{"compound": "ErCoAgB2", "space_group": "No. 119", "method": "DFT (r2SCAN)", "net magnetic moment μ [Bohr magnetons per atom]": 0.81}
{"compound": "Ca2TiRuO6", "space_group": "No. 123", "method": "DFT (PBE)", "net magnetic moment μ [Bohr magnetons per atom]": 0.04}
{"compound": "CsKCrO3", "space_group": "No. 64", "method": "DFT (r2SCAN)", "net magnetic moment μ [Bohr magnetons per atom]": 0.00}
{"compound": "Re2FeCu", "space_group": "No. 25", "method": "DFT (PBE)", "net magnetic moment μ [Bohr magnetons per atom]": 0.37}